Computed values

[HSE06] tetragonal Al1 Pd8 in No. 139, (001) facet, slab thickness = 5.8 Å (remark: doubtful: it includes the strain energy of another functional's geometry): surface energy = 1.53 J/m²
[r²SCAN+SOC] hexagonal Sb2 Zn1 Zr6 in No. 189, (10-10) facet, slab thickness = 19.8 Å (remark: doubtful: it includes the strain energy of another functional's geometry): surface energy = 1.68 J/m²
[HSE06] orthorhombic Bi2 La1 Sb2 in No. 63, (100) facet, slab thickness = 4.5 Å (remark: doubtful: it includes the strain energy of another functional's geometry): surface energy = 0.45 J/m²
[MACE-MPA-0 (machine-learned potential)] orthorhombic Cu2 Ni1 O3 in No. 59, (010) facet, slab thickness = 4.7 Å (remark: not the ground state): surface energy = 1.13 J/m²
[PBEsol] orthorhombic Ag1 Cs2 Cu1 O4 in No. 38, (010) facet, slab thickness = 13.0 Å: surface energy = 0.18 J/m²
[EAM (force field)] monoclinic Ag5 Zr1 in No. 12, (110) facet, slab thickness = 11.0 Å: surface energy = 1.30 J/m²
[PBEsol+SOC] rhombohedral Al1 Co1 La2 O6 in No. 148, (11-20) facet, slab thickness = 5.4 Å (remark: doubtful: it includes the strain energy of another functional's geometry): surface energy = 1.34 J/m²
[SG4] rhombohedral Ag2 Au1 Ga1 La4 in No. 166, (10-10) facet, slab thickness = 7.6 Å (remark: doubtful: it includes the strain energy of another functional's geometry): surface energy = 1.02 J/m²
[HISS] trigonal Ca3 Cu4 Sr1 in No. 156, (11-20) facet, slab thickness = 10.4 Å (remark: doubtful: it includes the strain energy of another functional's geometry): surface energy = 0.67 J/m²
[optPBE-vdW] monoclinic Al3 Cu2 Sr4 in No. 12, (010) facet, slab thickness = 6.0 Å (remark: doubtful: it includes the strain energy of another functional's geometry): surface energy = 0.75 J/m²
[AM05] LiReO3 in R3c, (11-20) surface, 7.6 Å film (remark: doubtful: it includes the strain energy of another functional's geometry): surface energy = 1.32 J/m²
[BEEF-vdW] trigonal Ca3 Ga1 Zn2 in No. 164, (10-10) facet, slab thickness = 13.3 Å (remark: doubtful: it includes the strain energy of another functional's geometry): surface energy = 0.83 J/m²
[r2SCAN] monoclinic Ge1 N1 Sr2 Zn1 in No. 11, (010) facet, slab thickness = 7.5 Å: surface energy = 0.99 J/m²
[r²SCAN+SOC] monoclinic Au2 Rh1 Sr8 in No. 12, (010) facet, slab thickness = 9.6 Å: surface energy = 0.41 J/m²
[HISS] V4NiGa in Cmmm, (100) surface, 5.9 Å film (remark: doubtful: it includes the strain energy of another functional's geometry): surface energy = 2.67 J/m²
[optB88-vdW] trigonal Ag1 Au2 Sr1 Zn2 in No. 164, (10-10) facet, slab thickness = 11.6 Å: surface energy = 1.24 J/m²
[r2SCAN] Sc5AuAl4 in P4/mmm, (110) surface, 9.5 Å film: surface energy = 1.34 J/m²
[LDA] monoclinic Ag1 Ni1 Se3 in No. 12, (010) facet, slab thickness = 5.8 Å (remark: doubtful: it includes the strain energy of another functional's geometry): surface energy = 0.79 J/m²
[r2SCAN] MgRu2Sn2 in P4/mbm, (100) surface, 11.2 Å film: surface energy = 1.81 J/m²
[r2SCAN] Mg5Pd4In4 in I4/m, (110) surface, 8.6 Å film: surface energy = 0.73 J/m²
[revTPSS] IrAsTe in Pmn21, (100) surface, 17.7 Å film (remark: doubtful: it includes the strain energy of another functional's geometry): surface energy = 1.41 J/m²
[PBEsol] trigonal Mg1 Se3 Te1 Zn3 in No. 156, (11-20) facet, slab thickness = 4.1 Å: surface energy = 0.31 J/m²
[HSE06] trigonal Ag2 Pt3 in No. 164, (0001) facet, slab thickness = 11.8 Å (remark: doubtful: it includes the strain energy of another functional's geometry): surface energy = 0.98 J/m²
[r2SCAN] Hg3Zn2SeTe4 in Imm2, (010) surface, 6.6 Å film: surface energy = 0.24 J/m²
[PET-MAD-S 1.6 (machine-learned potential)] orthorhombic Au2 I4 Rb1 Tl1 in No. 23, (001) facet, slab thickness = 4.3 Å: surface energy = 0.11 J/m²
[PBEsol] monoclinic La1 Rh9 Sc2 in No. 12, (100) facet, slab thickness = 4.2 Å: surface energy = 2.13 J/m²
[HSE06] Ba2Mg6In in C2/m, (100) surface, 15.9 Å film (remark: doubtful: it includes the strain energy of another functional's geometry): surface energy = 0.46 J/m²
[r²SCAN+D3(BJ)+SOC] rhombohedral Al1 Pt2 Y1 in No. 166, (11-20) facet, slab thickness = 4.3 Å: surface energy = 1.79 J/m²
[HSE06] ScCuOS in P4/nmm, (101) surface, 6.6 Å film (remark: doubtful: it includes the strain energy of another functional's geometry): surface energy = 0.29 J/m²
[LDA] monoclinic indium oxide in No. 12, (001) facet, slab thickness = 13.2 Å (remark: doubtful: it includes the strain energy of another functional's geometry): surface energy = 1.09 J/m²
[r2SCAN] ScAg2InO4 in P-3m1, (10-10) surface, 8.4 Å film: surface energy = 0.85 J/m²
[vdW-DF-cx] tetragonal Fe1 Ti4 in No. 87, (100) facet, slab thickness = 7.1 Å (remark: doubtful: it includes the strain energy of another functional's geometry): surface energy = 2.53 J/m²